Simulation summary

unsupported 6-cation-layer HfO2 (100) slab cleaved from the antipolar Pbca phase, indexed with a = 10.0 Å, b = 5.2 Å, c = 5.0 Å, 2 × (O → 2 F) per 26 Å² surface cell on each side; HSE06 on r2SCAN+rVV10 geometries (remark: not checked against measurements; the k-mesh can miss a band edge); average ionization potential of the two surfaces: 8.37 eV; E_vac − E_CBM averaged over both faces: 2.56 eV; computed VBM–CBM gap (counting any surface states): 5.81 eV